Computed values

Within DFT-HSE06, monoclinic Li5AgAs2 (Pm, #6) is found to have a heat of formation of -0.66 eV per atom.

Within DFT-HSE06, rhombohedral Zn3In2Se6 (R3, #146) is found to have a calculated band gap Eg of 1.89 eV.

rhombohedral SrPtGa4Si2 (R-3m, #166) was studied in r²SCAN+rVV10, where its magnetic moment equals 0.00 Bohr magnetons per atom.

Within r²SCAN+rVV10, trigonal CaCuI (P-3m1, #164) is found to have a ρ of 4.42 g/cc, a formation energy ΔEcp relative to the most competing phases of 116 meV atom⁻¹, a cohesive energy of 3.46 eV per atom and a D(EF) of 0.23 per eV per atom.